Q: What does r2SCAN give for SrIrO$_3$ [Cmcm, No. 63]?
A: The volume is 12.3 Å³ per atom.

Q: What does r2SCAN give for ScCoNiSn [F$\bar{4}$3m, No. 216]?
A: The magnetic moment is 0.49 μB per atom.

Q: What does r2SCAN+D4 give for Er$_2$SbI$_2$ [P$\bar{3}$m1, No. 164]?
A: The volume is 33.9 Å³ per atom.

Task: estimate the r2SCAN result for Ni$_{15}$Ti$_4$O$_{24}$ [Cm, No. 8].
Answer: formation energy -1.69 eV per atom

Q: What does r2SCAN give for Zn$_3$Te$_2$Se [Imm2, No. 44]?
A: The bulk modulus is 54 GPa.

Task: estimate the DD-r2SCANH with spin-orbit coupling result for Zn$_5$TeSe$_4$ [I$\bar{4}$, No. 82].
Answer: computed band gap 2.57 eV

Task: estimate the r2SCAN result for UAl$_3$ [Pm$\bar{3}$m, No. 221].
Answer: root-mean-square Fermi velocity 5.82 10⁵ m/s, plasma frequency along a 4.83 eV, plasma frequency along b 4.83 eV and plasma frequency along c 4.83 eV

Q: What does RPBE give for the (0 0 1) surface of Ca$_3$Ag$_3$In$_8$ [Immm, No. 71]?
A: The adsorption energy of OH by RPBE is -1.29 eV, the adsorption energy of CO by RPBE is -0.65 eV and the adsorption energy of OH less that of CO by RPBE is -0.64 eV.

Task: estimate the r2SCAN+rVV10 result for BaGa2GeSe6 [P1].
Answer: formation energy -0.99 eV per atom

Q: What does HSE06 give for Sc$_6$IrO$_{12}$ [R$\bar{3}$, No. 148]?
A: The computed least direct gap is 2.13 eV and the computed band gap with spin-orbit coupling is 1.93 eV.

Task: estimate the r2SCAN+U result for GdCrTeO$_6$ [P$\bar{3}$1c, No. 163].
Answer: formation energy -2.38 eV per atom

Task: estimate the r2SCAN result for KPO$_3$ [Pnma, No. 62].
Answer: depth of the self-trapped hole's level 2.63 eV and hole self-trapping energy 1.068 eV